Simulation summary

With PBEsol with a finer k-mesh on r2SCAN+rVV10 geometries, we obtain for (0001)-oriented wurtzite Al0.67Sc0.33N between shorted (111)-oriented platinum electrodes (8 cation planes thick, ordered alloy with zigzag chains of the rarer cation, fcc Pt strained to fit the film, abrupt single-domain model, polarized from bottom to top, with one added N atom in the layer of cation plane 3 from the bottom, one per 55 Å², neutral cell) (remark: not checked against measurements) a formation energy of the added N (relative to N2 at 0 K, uncorrected) of 2.76 eV.